Computed values

Compound  Symmetry  Method  Result
C10H8N4O6V  P2_1, no. 4  r2SCAN+rVV10  VB1–VB2 splitting in the spin channel of the VBM 0.00 eV; absolute energy difference between the majority- and minority-spin VBMs 1.34 eV
Cs2Mg3VF12  C2/m, no. 12  r2SCAN+U  VB1–VB2 splitting in the spin channel of the VBM 0.87 eV; absolute energy difference between the majority- and minority-spin VBMs 0.88 eV
LiMgRhO4  Imma  r2SCAN meta-GGA  VB1–VB2 splitting in the spin channel of the VBM 0.00 eV
AgCuF3  P6_3/mmc, no. 194  r2SCAN meta-GGA  VB1–VB2 splitting in the spin channel of the VBM 0.00 eV
NaCe5S8  I-4  r2SCAN meta-GGA  VB1–VB2 splitting in the spin channel of the VBM 0.00 eV; absolute energy difference between the majority- and minority-spin VBMs 0.04 eV
C10H10Br4Cl2CuN2  C2/c  r2SCAN+rVV10  VB1–VB2 splitting in the spin channel of the VBM 0.00 eV
RbMoCl6  Cm, no. 8  r2SCAN+U+rVV10  VB1–VB2 splitting in the spin channel of the VBM 0.35 eV
LiVCl3  C2/m  r2SCAN+U  VB1–VB2 splitting in the spin channel of the VBM 0.00 eV